DFT results

Calculations on Fm-3m HfO2(110) on C2/c Nb2O5(100) with r²SCAN+rVV10 yield a work of separation of 2.32 J/m², a shortest distance across of 1.93 Å and an interface dipole of -2.61 eV.

Calculations on a film of tetragonal In(101) on cubic NdB6(111) with r²SCAN+rVV10 yield a work of separation of 1.02 J/m², a shortest distance across of 2.59 Å and a contact potential of -0.196 eV.

Calculations on I4/mcm Ir3Si(101) on R-3c Fe2O3(10-11) with r²SCAN+rVV10 (remark: this method failed a lab check: work of separation) yield a work of separation of 2.40 J/m².

Calculations on a film of hexagonal Ta3AlC2(0001) on cubic Rb2Te(111) with r²SCAN+rVV10 (remark: this method failed a lab check: work of separation) yield a work of separation of 1.16 J/m².

Calculations on a film of cubic ScSb(100) on W(110) (Im-3m) with r²SCAN+rVV10 yield a work of separation of 2.70 J/m², a shortest distance across of 2.68 Å and a contact potential of -0.680 eV.

With r²SCAN+rVV10, we obtain for Co(0001) on ilmenite-type MgTiO3(0001) (remark: this method failed a lab check: a work of adhesion's change between two substrates) a work of separation of 0.850 J/m², a work of adhesion (at most twice the metal's surface energy) of 0.850 J/m² and a contact angle of 132 degrees.

With r²SCAN+rVV10, we obtain for a film of tetragonal CuAlSe2(110) on trigonal Si3N4(10-10) a work of separation of 1.54 J/m², a shortest distance across of 1.78 Å and an interface dipole of 0.0239 eV.

Calculations on a film of trigonal MgBe2N2(10-11) on cubic MgO(100) with r²SCAN+rVV10 yield a work of separation of 1.70 J/m², a shortest distance across of 1.70 Å and an interface dipole of 1.34 eV.

With r²SCAN+rVV10, we obtain for Fm-3m Al(100) on P63mc ZnS(10-10) [4H polytype], fit 4 (remark: this method failed a lab check: work of separation) a work of separation of 0.840 J/m².

Calculations on a film of tetragonal In(101) on orthorhombic YGe3(010) with r²SCAN+rVV10 yield a work of separation of 1.72 J/m², a shortest distance across of 3.13 Å and a contact potential of 1.22 eV.

Calculations on a film of orthorhombic InOF(011) on tetragonal SnO2(110) with r²SCAN+rVV10 yield a work of separation of 1.48 J/m², a shortest distance across of 1.98 Å and an interface dipole of -0.575 eV.

With r²SCAN+rVV10, we obtain for a film of cubic Pt(111) on rhombohedral Bi3Se4(0001) a work of separation of 1.87 J/m², a shortest distance across of 2.45 Å and a contact potential of 1.09 eV.

With r²SCAN+rVV10, we obtain for a film of cubic TiN(100) on monoclinic HfSe3(001) (remark: this method failed a lab check: work of separation) a work of separation of 1.04 J/m².

With r²SCAN+rVV10, we obtain for a film of tetragonal TaNi2(112) on rhombohedral Ni3S2(10-11) a work of separation of 3.23 J/m², a shortest distance across of 2.19 Å and a contact potential of -1.19 eV.

Calculations on a film of cubic Na(110) on cubic LaMg(110), fit 4 with r²SCAN+rVV10 yield a work of separation of 0.828 J/m², a shortest distance across of 3.23 Å and a contact potential of -0.451 eV.

Calculations on P-31m SrSb2O6(10-12) on Fm-3m SrO(100) with r²SCAN+rVV10 yield a work of separation of 1.02 J/m², a shortest distance across of 2.01 Å and an interface dipole of 2.33 eV.